Simulation summary

| crystal | symmetry | case | functional | remark | result |
|---|---|---|---|---|---|
| Al_ad on Al-terminated C2/m CuAl(110) | - | ideal cut, lowest-energy termination, cell with β = 125° | RPBE + transition-state theory with r2SCAN vibrations | the same calculation in r2SCAN missed its lab check on pure metals' adatoms; this ideal face wouldn't be stable in equilibrium; the path runs obliquely to this direction | log10 of the surface-defect hopping diffusivity in cm²/s at 300 °C, transverse to [1-10] -5.8 |
| IrSi | Pnma | V_Ir-V_Si divacancy | PBEsol + transition-state theory with r2SCAN vibrations | the same calculation in r2SCAN missed its lab check on diffusion in compounds; the perfect crystal would probably distort at 0 K; a lower path may exist; the crystal distorts easily, so it may depend on the cell | log10 of the defect diffusion coefficient along the b axis in cm²/s at 300 °C -13.4 |